Simulation summary

YMg₂ZnN₃ [P6₃/mmc], temperature: 300, mass of: Mg, mass: 65.4 by Boltzmann equation in r2SCAN, with Mg's mass set to 65.4 → share of the lattice thermal conductivity that is tunnelling between modes at 300 K by the Boltzmann equation in r2SCAN, with one element's mass changed 2 %, share of the heat-carrying phonons' scattering that is by four-phonon collisions at 300 K by the Boltzmann equation in r2SCAN, with one element's mass changed 4 %, free path beyond which half of the heat is carried at 300 K by the Boltzmann equation in r2SCAN, with one element's mass changed 33.3 nm
CdZn(CO3)2 [P-1], temperature: 300, mass of: Zn, mass: 24.3 by Boltzmann equation in r2SCAN, with Zn's mass set to 24.3 → share of the lattice thermal conductivity that is tunnelling between modes at 300 K by the Boltzmann equation in r2SCAN, with one element's mass changed 24 %, share of the heat-carrying phonons' scattering that is by four-phonon collisions at 300 K by the Boltzmann equation in r2SCAN, with one element's mass changed 10 %, free path beyond which half of the heat is carried at 300 K by the Boltzmann equation in r2SCAN, with one element's mass changed 14.9 nm
Cu2GaRhO4 [R-3m], temperature: 300, mass of: Ga, mass: 102.9 by Boltzmann equation in r2SCAN, with Ga's mass set to 102.9 → share of the lattice thermal conductivity that is tunnelling between modes at 300 K by the Boltzmann equation in r2SCAN, with one element's mass changed 1 %, share of the heat-carrying phonons' scattering that is by four-phonon collisions at 300 K by the Boltzmann equation in r2SCAN, with one element's mass changed 14 %, free path beyond which half of the heat is carried at 300 K by the Boltzmann equation in r2SCAN, with one element's mass changed 127.3 nm
NaInS₂ [R3̄m], temperature: 300, mass of: In, mass: 45.0 by Boltzmann equation in r2SCAN, with In's mass set to 45 → share of the lattice thermal conductivity that is tunnelling between modes at 300 K by the Boltzmann equation in r2SCAN, with one element's mass changed 6 %, share of the heat-carrying phonons' scattering that is by four-phonon collisions at 300 K by the Boltzmann equation in r2SCAN, with one element's mass changed 12 %, free path beyond which half of the heat is carried at 300 K by the Boltzmann equation in r2SCAN, with one element's mass changed 7.9 nm
YAuO₂ [R3̄m], temperature: 300, grain: 20, mass of: Au, mass: 63.5 by Boltzmann equation in r2SCAN, with Au's mass set to 63.5 → share of the lattice thermal conductivity that is tunnelling between modes at 300 K by the Boltzmann equation in r2SCAN, with one element's mass changed 3 %, share of the heat-carrying phonons' scattering that is by four-phonon collisions at 300 K by the Boltzmann equation in r2SCAN, with one element's mass changed 24 %, free path beyond which half of the heat is carried at 300 K by the Boltzmann equation in r2SCAN, with one element's mass changed 12.3 nm, mean lattice thermal conductivity in grains of 20 nm at 300 K by the Boltzmann equation in r2SCAN, with one element's mass changed 2.98 W/(m K)
KTeSe [I4̄2d], temperature: 300, mass of: K, mass: 73.0 by Boltzmann equation in r2SCAN+rVV10, with K's mass set to 73 → share of the lattice thermal conductivity that is tunnelling between modes at 300 K by the Boltzmann equation in r2SCAN, with one element's mass changed 50 %, share of the heat-carrying phonons' scattering that is by four-phonon collisions at 300 K by the Boltzmann equation in r2SCAN, with one element's mass changed 17 %, free path beyond which half of the heat is carried at 300 K by the Boltzmann equation in r2SCAN, with one element's mass changed 9.0 nm
BeRh₂O₄ [Fd3̄m], temperature: 300, grain: 20, mass of: Be, mass: 24.3 by Boltzmann equation in r2SCAN, with Be's mass set to 24.3 → share of the lattice thermal conductivity that is tunnelling between modes at 300 K by the Boltzmann equation in r2SCAN, with one element's mass changed 2 %, share of the heat-carrying phonons' scattering that is by four-phonon collisions at 300 K by the Boltzmann equation in r2SCAN, with one element's mass changed 3 %, free path beyond which half of the heat is carried at 300 K by the Boltzmann equation in r2SCAN, with one element's mass changed 118.5 nm, mean lattice thermal conductivity in grains of 20 nm at 300 K by the Boltzmann equation in r2SCAN, with one element's mass changed 7.87 W/(m K)
SrMg2As2 [P-3m1], temperature: 300, grain: 50, mass of: Mg, mass: 65.4 by Boltzmann equation in r2SCAN, with Mg's mass set to 65.4 → share of the lattice thermal conductivity that is tunnelling between modes at 300 K by the Boltzmann equation in r2SCAN, with one element's mass changed 1 %, share of the heat-carrying phonons' scattering that is by four-phonon collisions at 300 K by the Boltzmann equation in r2SCAN, with one element's mass changed 6 %, free path beyond which half of the heat is carried at 300 K by the Boltzmann equation in r2SCAN, with one element's mass changed 27.8 nm, mean lattice thermal conductivity in grains of 50 nm at 300 K by the Boltzmann equation in r2SCAN, with one element's mass changed 3.20 W/(m K)
K2Li3InO4 [P-1], temperature: 300, mass of: In, mass: 204.4 by Boltzmann equation in r2SCAN, with In's mass set to 204.4 → share of the lattice thermal conductivity that is tunnelling between modes at 300 K by the Boltzmann equation in r2SCAN, with one element's mass changed 25 %, share of the heat-carrying phonons' scattering that is by four-phonon collisions at 300 K by the Boltzmann equation in r2SCAN, with one element's mass changed 17 %, free path beyond which half of the heat is carried at 300 K by the Boltzmann equation in r2SCAN, with one element's mass changed 16.4 nm
OsPTe [P2₁/c], temperature: 300, mass of: P, mass: 75.0 by Boltzmann equation in r2SCAN, with P's mass set to 75 → share of the lattice thermal conductivity that is tunnelling between modes at 300 K by the Boltzmann equation in r2SCAN, with one element's mass changed 0.0 %, share of the heat-carrying phonons' scattering that is by four-phonon collisions at 300 K by the Boltzmann equation in r2SCAN, with one element's mass changed 3 %, free path beyond which half of the heat is carried at 300 K by the Boltzmann equation in r2SCAN, with one element's mass changed 88.6 nm
SrBiO₂Br [Cmcm], temperature: 300, mass of: Br, mass: 35.5 by Boltzmann equation in r2SCAN, with Br's mass set to 35.5 → share of the lattice thermal conductivity that is tunnelling between modes at 300 K by the Boltzmann equation in r2SCAN, with one element's mass changed 4 %, share of the heat-carrying phonons' scattering that is by four-phonon collisions at 300 K by the Boltzmann equation in r2SCAN, with one element's mass changed 10 %, free path beyond which half of the heat is carried at 300 K by the Boltzmann equation in r2SCAN, with one element's mass changed 19.9 nm
LuAl(BO₃)₂ [R3̄], temperature: 300, grain: 20, mass of: Lu, mass: 45.0 by Boltzmann equation in r2SCAN, with Lu's mass set to 45 → share of the lattice thermal conductivity that is tunnelling between modes at 300 K by the Boltzmann equation in r2SCAN, with one element's mass changed 2 %, share of the heat-carrying phonons' scattering that is by four-phonon collisions at 300 K by the Boltzmann equation in r2SCAN, with one element's mass changed 3 %, free path beyond which half of the heat is carried at 300 K by the Boltzmann equation in r2SCAN, with one element's mass changed 50.6 nm, lattice thermal conductivity along a at 300 K by the Boltzmann equation in r2SCAN, with one element's mass changed 18.85 W/(m K), lattice thermal conductivity along b at 300 K by the Boltzmann equation in r2SCAN, with one element's mass changed 18.85 W/(m K), lattice thermal conductivity along c at 300 K by the Boltzmann equation in r2SCAN, with one element's mass changed 15.84 W/(m K)